Formula  Case  Method  Spontaneous polarization (half the charge switched along c) [μC/cm²]
wurtzite Al0.67Sc0.33N with Y on 16.7% of the cation sites  (0001) film at -2% biaxial strain, one quasi-random Al24Sc16Y8N48 cell, uniform polarization reversal through the layered hexagonal structure  r²SCAN  105.5
wurtzite BeO with 41.7% Zn on the cation sublattice  stress-free, one Be28Zn20O48 SQS, homogeneous ferroelectric reversal along the path through the layered-hexagonal nonpolar reference  LDA  108.9